Computed values

* Mg2TiO3(TeO3) (R-3): r²SCAN+rVV10 shear modulus 42 GPa, Young's modulus 102 GPa
* As (C2/m): r²SCAN magnetic moment 0.0 μB per atom
* Sr2MnRuO6 (I4/m): r²SCAN+U formation energy -2.4 eV per atom
* Na2BaAs2 (I4/mmm): HSE magnetic moment 0.0 μB per atom
* lithium platinum nitride (Li4PtN2) (Immm): r²SCAN volume 13 Å³ per atom
* manganese rhenium oxide (MnRe2O6) (C2/m): r²SCAN+U (remark: the magnetic order is undecided) magnetic moment 0.6 μB per atom
* hafnium cobalt nickel silicide (Hf3Co2Ni2Si4) (Imm2): r²SCAN bulk modulus 194 GPa
* EuSb2TeO8 (C2): r²SCAN density 6.96 g/cm³, energy above competing phases 12 meV/atom, cohesive energy 4.48 eV/atom
* In3SbAs2 (Imm2): r²SCAN magnetic moment 0.0 μB per atom
* TlOCl (P4/nmm): r²SCAN formation energy -0.7 eV per atom
* potassium cobalt telluride (K2CoTe2) (Ibam): r²SCAN largest atomic moment 2.28 μB, magnetisation 0.00 T, lead of parallel spins over the best other order -116 meV per magnetic atom
* potassium tantalum telluride (KTaTe3) (P63/mmc): r²SCAN+rVV10 magnetic moment 0.0 μB per atom
* ZnSiTe3 (C2/m): vdW-DF3-opt2 volume 32 Å³ per atom
* RbCoO2 (I-42d): r²SCAN formation energy -1.4 eV per atom
* K2AgBSe4 (P-1): r²SCAN+rVV10 volume 29 Å³ per atom
* CsAs3F10 (Pm): r²SCAN volume 20 Å³ per atom
* barium hafnium selenide (BaHfSe3) (Pnma): r²SCAN+D3 formation energy -1.9 eV per atom
* potassium magnesium antimonide (KMgSb) (P4/nmm): r²SCAN+rVV10 formation energy -0.7 eV per atom
* BaBiO2Br (C2/m): vdW-DF3-opt2 formation energy -2.1 eV per atom
* calcium magnesium fluoride (CaMg2F6) (I4/mmm): r²SCAN magnetic moment 0.0 μB per atom
* Ba2CuReO6 (P63mc), no spin: r²SCAN formation energy -2.2 eV per atom
* silver cobalt fluoride (Ag3Co2F7) (P-1): r²SCAN+U (remark: the magnetic order is undecided) largest atomic moment 2.62 μB, magnetisation 0.00 T, lead of parallel spins over the best other order -0.2 meV per magnetic atom
* lanthanum tungsten ruthenium germanide (LaWRu4Ge3) (I4mm): r²SCAN energy above competing phases 6 meV/atom, states at Fermi level 0.31 per eV per atom
* SiO2 (Fd-3m): GGA-PBE magnetic moment 0.0 μB per atom